Computed values

We ran DD-RSH-CAM on Sn on Sb's site in Al2SbAs in P-4m2 (an ordered alloy) (remark: this method missed its lab check) and found that its most positive stable charge is 1 e and its lowest thermodynamically stable charge state is -1 e.
When Hf diffusing by the vacancy mechanism in Si$_3$Ti$_5$ in P6$_3$/mcm, hexagonal (substituting for Ti, as a complex with a vacant Ti site) is calculated with DFT-r2SCAN (remark: a structure wasn't relaxed in its final electronic state), the Hf magnetic moment at the saddle point is 0.29 μ_B, the V$_{rel}$ (saddle point) is 5.6 Å³, the shortest Hf–Si separation in the transition-state geometry is 2.62 angstrom and the shortest Hf–Ti separation in the transition-state geometry is 2.73 angstrom.
We ran rev-vdW-DF2 on the band of the antisymmetric C-H stretch of CH3 bonded to N (the lower in wavenumber of 2 such; 5 modes per cell) at the reacting site after the step O-H* + Hf(NMe2)4 → O-Hf(NMe2)3* + HNMe2 on AlN(10-10) with all Al on-top sites singly occupied by OH and all N on-top sites by H (slab model with a cell area of 0.9 nm²) (remark: not checked against measurements; the product may have lower forms) and found that its infrared band strength per cell for out-of-plane polarisation is 87 km/mol.
When an In atom (bonded to 6 O; to 5 O without the defect; 3.79 Å from the defect) at interstitial H (charge -1; as a hydroxyl; nearest metals Zn at 2.4 Å, Ga at 2.5 Å, Ga at 2.5 Å, Ga at 2.6 Å and Zn at 3.3 Å) in amorphous phase of In-Ga-Zn-O with 2:1:3 cation stoichiometry is calculated with DFT-r2SCAN (remark: not checked against measurements; a learned potential made the glass; metals trap two of the electrons, and in HSE06 such forms are almost never as stable as charge +1; includes a lasting rearrangement of the glass; without the cell's charged background, about 0.2 eV higher per unit of positive charge; with the core hole its sign may differ), the ΔE$_B$(In 1s, initial state) with respect to the pristine-film In average is -0.14 eV and the initial-state ΔBE(In 1s) vs. the same atom without the defect is 0.10 eV.
When the band of the rock of GeH3 bonded to Si (mixed with the motion of the slab's own bonds; 4 modes per cell) at the reacting site after the step Ge2H6(g) → GeH3* + GeH3* (at an adatom and the nearest rest atom (bare Si and bare Si)) on clean Si(111)-2×2 with adatoms (1.5 nm² cell) is calculated with rev-vdW-DF2 (remark: the product may have lower forms), the ω$_{harm}$ (intensity-weighted mean) is 432 cm-1.
When an ordered monolayer of the carboxylic acid C7HF5O2 (R-COOH → RCOO* + H*, R = pentafluorophenyl, H* on a surface anion) on bare m-HfO$_2$(-111) surface (packing density 3.44 molecules/nm², 3 per supercell) is calculated with r²SCAN+rVV10 on rev-vdW-DF2 geometries (remark: this kind of calculation missed its lab check; such changes were mostly too negative), the work function shift ΔΦ on coating (vacuum-level step, excluding band bending) is -0.40 eV.
When a C atom (bonded to N and 3 C; one of 2 alike) of intact adsorbed SiH2(NHtBu)2 on bare MgO(100) surface (adsorption density 0.71 nm⁻²) is calculated with PBEsol ΔSCF on r²SCAN+rVV10 geometries (remark: its lab check passed, but had no case like this), the binding energy E$_b$ of the carbon 1s level with respect to the vacuum level of the surface without adsorbates (calibrated to one measured line) is 290.66 eV.
When N substituting for O near the SiO$_2$/GaN interfaces on both polar faces (amorphous SiO$_2$ on GaN(0001) (Ga face), interface no. 1, 2.3 Å from the interface into the SiO$_2$, site with 2 Si nearest neighbours) is calculated with DFT-HSE06 (remark: one site in one model; shallow levels aren't counted), the q(E$_F$ = E$_{VBM}$), GaN is 1 e and the most stable defect charge when the Fermi energy is at the bottom of the GaN conduction band is -1 e.
When a P interstitial defect ($\mathrm{P_{i}}$) in AlCTi$_2$ in P6$_3$/mmc, hexagonal (most stable position, P coordination: 3 Al + 6 Ti, P source: P2(g)) is calculated with PBEsol on rescaled r²SCAN geometries (remark: not checked against measurements), the dissolution energy neglecting zero-point vibrations is -1.66 eV and the solution energy including r2SCAN zero-point energy is -1.63 eV.
We ran DFT (LDA) on perovskite (CaTiO$_3$)_8 containing 1 substitutional Pb at Ca positions (no residual stress, S.G. Pm, a ≤ b ≤ c in the pseudocubic frame) (remark: not checked against measurements; the perovskite cell's tilts and polarity may come from its cation order) and found that its mean metal–anion–metal bridging angle between octahedra is 154.8 degrees and its maximum lattice angle deviation from 90° is 0.9 degrees.
When a surface Cu atom (bonded to 2 O, and to C and Mo of the adsorbate; 0.8 Å below the adsorbate-free surface's top heavy atom) beside intact adsorbed Mo(CO)6 on bare Cu$_2$O(111) surface (adsorption density 0.81 nm⁻²) is calculated with r²SCAN ΔSCF on r²SCAN+rVV10 geometries (remark: its lab check passed, but had no case like this; another termination may be more stable; the surface is metastable, as it has a lower form; partly dissociated, with a bond stretched by over 18%; includes a rearrangement of the slab; its calibration, in a metal, may not carry over; a bond of the surface opens; less sure for a transition metal in a compound), the binding energy E$_b$ of the copper 2p3/2 level with respect to the vacuum level of the surface without adsorbates (calibrated to one measured line) is 937.53 eV.
We ran PBE0-D3(BJ)//ωB97X-D3(BJ) on the reactant complex of the gas-phase oxidative addition RhCp + H2S → RhHCp(SH) (on the triplet surface) (remark: not checked against measurements) and found that its ΔH(298 K) relative to separated reactants is -109.1 kJ mol⁻¹.